Simulation summary

* Si(100)-(2×1), with one F on each dimer atom, etch step (*Si)2(*SiF)SiF + H2O(g) → (*Si)2(*SiF)Si(OH) + HF(g) (H2O replacing F), 1.18 nm² cell: transition-state theory on HSE06-D3(BJ)//r2SCAN+rVV10 (remark: r2SCAN+rVV10 missed its lab check on barriers) log10 of the rate of crossing the barrier in s⁻¹ (from the gas at 1 Torr, per free site, 25 °C) -8.6, log10 of the rate of crossing the barrier in s⁻¹ (from the gas at 1 Torr, per free site, 250 °C) -3.9, log10 of the rate of crossing the barrier in s⁻¹ (from the gas at 1 Torr, per free site, 600 °C) -1.3, log10 of the rate constant of crossing the barrier in s⁻¹ (from the adsorbed state, 25 °C) -6.5, log10 of the rate constant of crossing the barrier in s⁻¹ (from the adsorbed state, 250 °C) 1.5, log10 of the rate constant of crossing the barrier in s⁻¹ (from the adsorbed state, 600 °C) 5.7
* amorphous SiO2 with 4.1 OH per nm², etch step (*O)Si(OH)3 + HF(g) → *OH + SiF(OH)3(g) (HF breaking the last Si-O back bond; once the site has reacted with 2 H2O), at the Si that starts bonded to O at 1.61, O at 1.61, O at 1.63 and O at 1.65 Å, whose 1.63 Å bond breaks, 1.45 nm² cell: transition-state theory on rev-vdW-DF2//r2SCAN+rVV10 (remark: r2SCAN+rVV10 missed its lab check on barriers; one patch of a glass that a learned potential made; one site of one small amorphous model; the surface is metastable, as it has a lower form) log10 of the rate of crossing the barrier in s⁻¹ (from the gas at 1 Torr, per free site, 250 °C) -6.3, log10 of the rate of crossing the barrier in s⁻¹ (from the gas at 1 Torr, per free site, 600 °C) -2.9, log10 of the rate constant of crossing the barrier in s⁻¹ (from the adsorbed state, 25 °C) -13.4, log10 of the rate constant of crossing the barrier in s⁻¹ (from the adsorbed state, 250 °C) -2.6, log10 of the rate constant of crossing the barrier in s⁻¹ (from the adsorbed state, 600 °C) 3.1